DFT results

| Compound | Space group | Case | Theory | Remark | Result |
|---|---|---|---|---|---|
| (310)-oriented Zr5N2 surface | C2/c | - | r2SCAN | - | γ_surf 2.0 J/m2 |
| zircon-type ErVO4 | - | - | r2SCAN | - | shear modulus μ 57 GPa; Young's modulus 151 GPa |
| Ti2NbGe2 | P4/mbm | C at an interstitial site (C_i) | r2SCAN | - | E_b of one added C atom 0.35 eV; V(host + one C atom) − V(host) 6.2 Å3; ΔM_tot of the cell on adding one C atom 0.00 μ_B |
| LaRhSi3 | I4mm | - | r2SCAN | - | elongation of the equilibrium crystal shape 1.2; ECS flatness 1; Wulff area ratio A_{hkl}/A_total for the dominant form 33 %; average surface energy γ_avg of the Wulff particle 1.31 J/m2; energy of formation for a particle 5 nanometres in size -0.679 eV per atom; Wadell sphericity of the Wulff polyhedron 0.95 |
| Rb2LaIO6 | R-3m | - | G0W0 with the Bethe-Salpeter equation (from r2SCAN) | - | lowest direct exciton energy (G0W0+BSE) 3.96 eV |
| Ag8Hg4CoGe3O16 | C2 | (20-1) surface | r2SCAN | perhaps lowered by a distortion | γ_surf 0.7 J/m2 |
| Ca5Ga6O14 | Cmc21 | - | HSE06 | - | calculated minimum direct band gap 4.91 eV; calculated fundamental gap including spin–orbit effects 4.91 eV |
| Bi8In4Nb3ReO28 | P1 | - | r2SCAN | - | E_f -1.9 eV per atom |
| (010)-oriented SrNiAl4 surface | Cmcm | - | r2SCAN | on (010), with the saddle 0.22 eV below the gas | r2SCAN NH3(g) dissociative chemisorption barrier 0.00 eV |
| warwickite-type MgGaO(BO3) | - | (001)-oriented surface | r2SCAN | - | γ_surf 1.1 J/m2 |
| (010)-oriented SrZrO3 surface | Pnma | - | r2SCAN+rVV10 | from the mean of two faces 1.6 eV apart; about 1.6 eV more on a face of like energy | semi-local DFT electron affinity (EA) 0.93 eV; ionization potential (semilocal DFT) 5.22 eV |
| (211)-oriented A15 Ti3Pd surface | - | - | RPBE | - | adsorption energy of atomic hydrogen at the GGA-RPBE level -0.98 eV |
| (010)-oriented MgGa2SnN4 surface | Pmn21 | - | r2SCAN+rVV10 | - | γ_surf 1.9 J/m2 |
| Ba3ZnIn | Cmcm | - | r2SCAN+rVV10 | - | atomic volume 41 Å³/atom |
| Ti4VGe3 | P-31m | - | r2SCAN | - | mean energy for a set of vacant lattice sites 2.33 eV |
| AgMgGaSe3 | C2221 | - | r2SCAN | - | magnetization M 0.0 μ_B/atom |
| Sc4ZrN4 | I4/m | - | r2SCAN+rVV10 | - | density 4.70 g/cm³; energy relative to competing phases 54 meV per atom; atomisation energy per atom 6.63 eV per atom; electronic DOS g(E_F) 0.27 per eV per atom |
| Ca3Ir4Si4 | I-43m | - | r2SCAN | - | contribution of {100} to the surface area of the equilibrium crystal shape (ECS) 3 % |
| Ag2MgGeTe4 | I-4 | - | HSE06 | - | calculated minimum direct band gap 1.15 eV; density 5.32 g/cm³; energy relative to competing phases -4 meV per atom |
| Y7MoNi8Bi8 | F-43m | - | r2SCAN | - | largest atomic magnetic moment 1.77 μ_B; μ_0M 0.07 T; ferromagnetic stabilization energy relative to the lowest competing magnetic order 4 meV per magnetic atom |
| (01-11)-oriented Ti3Mn2Rh surface | P-3m1 | - | r2SCAN | - | γ_surf 2.0 J/m2 |
| SnIrSe | Pbca | - | optB86b-vdW | - | magnetization M 0.0 μ_B/atom |
| Ca6HfO8 | Fm-3m | - | G0W0 from r2SCAN (with r2SCAN's spin-orbit coupling added) | - | smallest direct bandgap in single-shot GW (G₀W₀) with spin–orbit effects 6.94 eV; calculated energy of the minimum direct gap above E_g in G₀W₀ with SO coupling 0.00 eV |
| UZrC2 | R-3m | - | PBEsol | - | magnetization M 0.0 μ_B/atom |
| Ga3VO7 | R3m | - | HSE06 | - | calculated band gap 5.0 eV |
| La2NpO6 | C2/m | - | HSE06 | - | E_f -3.3 eV per atom |
| (201)-oriented Li2BaSrH6 surface | P4/mmm | - | r2SCAN | - | γ_surf 0.7 J/m2 |
| ordered Mg0.2Zn0.8Te | P3m1 | - | HSE06 | - | magnetization M 0.0 μ_B/atom |
| TaAl15C8 | P3m1 | - | r2SCANh | - | atomic volume 13 Å³/atom |
| MgTi4Co5 | P4/mmm | - | r2SCAN | - | density 6.31 g/cm³; energy relative to competing phases 11 meV per atom; atomisation energy per atom 4.71 eV per atom; electronic DOS g(E_F) 0.45 per eV per atom |
| TaPt6Zn | P4/mmm | - | PBEsol | - | magnetization M 0.0 μ_B/atom |
| Pd4Se | P-421c | - | r2SCAN | - | shear modulus μ 39 GPa; Young's modulus 108 GPa |